DFT results

DFT (r2SCAN) predicts that Mg2Hg4Se5Te (P3m1) has a formation energy from the elements of -0.61 eV per atom.
DFT (PBEsol) gives InAl4P2Sb3 (R3m) a formation energy from the elements of -0.17 eV per atom.